formula & space group & functional & lowest optical phonon at the zone centre (negative if imaginary) [cm⁻¹] \\
\hline
Ti$_{2}$Al$_{7}$ & Fmmm, #69 & SevenNet-l3i5 (machine-learned potential) & 92.50 \\